Computed values

1. oxygen-vacancy–nitrogen complex near the interface of an amorphous HfO2 film on amorphous In3GaZn2O8, depth in a-In3GaZn2O8 = 2.9 Å, relative to interface 1: TASK (remark: one site in one model; the glass itself may hold the carrier; includes a wider rearrangement of the stack; its depth differs with its charge; the same calculation in HSE06 missed its lab check) trap energy ET − EV for the +4/+3 transition, with respect to the a-In3GaZn2O8 valence band 0.01 eV